How well do first-principles methods describe GdSi2 (I41/amd)?

Density. Calculations give 6.08 g/cm³ with r2SCAN meta-GGA. Measurements give 6.19 g/cm³ (tetragonal).